First-principles data

ωB97M-V/SMD//B3LYP-D4 gives aqueous peracetic acid oxidation of the Si-Ge bond in a Si(OSiH3)3-GeH3 cluster representing SiGe with a native oxide layer (3 further explicit waters, etchant at 1 mol/L, multistep oxidation) (remark: this method missed its lab check; in ωB97M-V/SMD it lies below a neighboring minimum, so is no barrier from that side) a Gibbs free energy of the first transition state (Si-O bond formation and H transfer) relative to the separated reactants at 25 °C of 65.5 kJ/mol. PBE0-D3(BJ)//ωB97X-D3(BJ) gives the reaction BFI(g) → BF(g) + I(g) (remark: not checked against measurements) a bond cleavage energy at 0 K of 1.62 eV. r2SCAN on r2SCAN+rVV10 geometries predicts that a surface Al atom (bonded to 6 Ni and 3 Al, and to Cl of the adsorbate; 0.2 Å above the adsorbate-free surface's top heavy atom) beside reacted GaCl3 (split into Cl2Ga (on Al and Ni) and Cl (on Al and Ni)) on clean NiAl(110) slab (coverage 1.08 per nm²) (remark: other products may be lower) has a ground-state Bader charge of Al of 1.77 e and a net Bader charge of the core-ionized aluminum atom, core-hole charge included of 0.30 e. r2SCAN+rVV10 predicts that amorphous HfO2 with 6.7 OH per nm², after adsorbing 3.3 HCl per nm² (1.20 nm² cell) (remark: a rebuilt layer, which a real surface needn't reach; from a provisional projection; one patch of a glass that a learned potential made) has an average O-Hf back-bond ICOHP before surface modification (bonds that stay intact, surface O that receives 1 added H) of -4.34 eV and a mean ICOHP of the intact O–Hf back bonds after modification, for surface O bonded to 1 added H of -2.43 eV. ωB97X-D3(BJ) predicts that gaseous GaCl(AsH3) (name: (arsine)chlorogallium) has a gallium–chlorine distance of 2.250 Å, a gallium–arsenic distance of 3.159 Å and a θ(As–Ga–Cl) of 75 degrees. binary-encounter-Bethe (BEB) theory on Hartree-Fock orbitals with an ωB97M-V threshold predicts that gaseous TaMeCl (name: chloro(methyl)tantalum) (remark: not checked against measurements; Hartree-Fock's electronic state may differ from DFT's; a ground state's spin is unsure) has a σ_ion (total, electron impact, 50 eV) of 11.4 Å², a σ_ion (total, electron impact, 70 eV) of 11.7 Å², a σ_ion (total, electron impact, 100 eV) of 11.1 Å², a σ_ion (total, electron impact, 200 eV) of 8.58 Å², a σ_ion (total, electron impact, 500 eV) of 4.93 Å² and a σ_ion (total, electron impact, 1000 eV) of 2.96 Å². ωB97M-V//ωB97X-D3(BJ) predicts that the gas-phase dissociative electron attachment e⁻ + W(CO)4(CNMe) → W(CO)4 + CNMe⁻ (as loosely held pieces) (CNMe: methyl isocyanide) (remark: not checked against measurements) has a reaction threshold energy from thermochemistry at 0 K of 2.29 eV. r2SCAN+rVV10 gives an inhibitor layer of methanethiol (bound by MeSH → CH3S* + ½ H2) on Ru(0001) (clean surface) (1.57 nm² cell) (remark: this method missed its lab check on layers' densities and losses) a differential reaction energy per molecule between coverages of 5.1 and 5.7 nm⁻² of -1.53 eV, a differential reaction energy per molecule between coverages of 5.7 and 6.3 nm⁻² of -1.40 eV and a differential reaction energy per molecule between coverages of 6.3 and 7 nm⁻² of -0.52 eV. transition-state theory on optB88-vdW//r2SCAN+rVV10 predicts that the reaction [C2F3O2]* + Ru(EtCp)2 → EtCp* + [C2F3O2]Ru(EtCp) (Ru(EtCp)2 = bis(ethylcyclopentadienyl)ruthenium) at a full inhibitor layer of CF3COOH (bound by CF3COOH + NH2* → C2O2F3* + NH3; 3.4 per nm²) on amorphous Si3N4, surface groups: 4.3 NH2/nm² + 4.3 NH/nm² (1.16 nm² cell, gas at 10 Pa) (remark: not checked against measurements; a structure isn't fully relaxed; from a constrained structure, not a true saddle; its edge-sharing tetrahedra may be unusually reactive; one patch of a glass that a learned potential made; other bonds change too; the final products' energy is unknown; the slab has a lower form; with estimated vibrations) has a log10 of the net rate per site in s⁻¹ at 150 °C, ignoring competing reactions of -57.3, a log10 of the net rate per site in s⁻¹ at 250 °C, ignoring competing reactions of -46.6 and a log10 of the net rate per site in s⁻¹ at 350 °C, ignoring competing reactions of -39.4. HSE06 on r2SCAN+rVV10 geometries gives polar orthorhombic (Pca21) ZrO2 with Al on 6.25% of the cation sites and compensating vacancies on 1.56% of the O sites ((001) film at -1% biaxial strain, one quasi-random Zr30Al2O63 cell, lowest unconstrained path found for polarization reversal in 32 formula units) (remark: not checked against measurements) an energy barrier to polarisation reversal, ΔE_b of 43.7 meV per formula unit. DD-PBE0 on HSE06 geometries predicts that a gallium vacancy in beta-Ga2O3 (C2/m, No. 12) (charge -1, spin 1, on the Ga site with 4 O at a mean 1.84 Å, about C2h symmetry, nucleus: O with 2 Ga at 1.97 to 1.98 Å, with the most spin, mean of 2 alike) has a ¹⁷O isotropic hyperfine coupling constant of -24.4 MHz, an A_dip(¹⁷O) (A∥ = A_iso + 2A_dip) of -68.0 MHz, a nuclear quadrupole coupling constant of ¹⁷O of -14.8 MHz and an atomic spin population (Voronoi partitioning) of 0.936 electrons. r2SCAN meta-GGA predicts that wurtzite AlN with Y on 25% of the cation sites (stress-free, one quasi-random Al36Y12N48 cell) has a longitudinal wave velocity along the c axis at constant electric displacement of 8.67 km s⁻¹. HSE06 hybrid DFT predicts that a substitutional tantalum atom in Si has a luminescence band width at 300 K for capture of a hole by the defect with charge -1 of 0.17 eV. ωB97M-V//ωB97X-D3(BJ) predicts that gaseous IrHF2 (name: difluorohydridoiridium) (remark: not checked against measurements) has an ionization energy without geometry relaxation of 10.49 eV, an adiabatic IE of 10.42 eV, an EA (vertical) of 2.05 eV, an adiabatic electron affinity E_ea of 2.43 eV and a vertical detachment energy of the anion of 2.70 eV. RPBE + Boltzmann transport gives B2 ScRu (Pm-3m) (remark: the same calculation in r2SCAN missed its lab check) a λ_mfp at 295 K, from ρλ/ρ_e-ph of 7.52 nm and a current-weighted average mean free path of electrons at 295 K of 9.03 nm. CCSD(T)//ωB97X-D3(BJ) predicts that the gas-phase dissociation Me-amd → CH3NC(CH3)NCH2 + H (parent molecule: the neutral radical of the N,N'-dimethylacetamidinato ligand) (remark: not checked against measurements) has a bond cleavage energy at 0 K of 1.67 eV.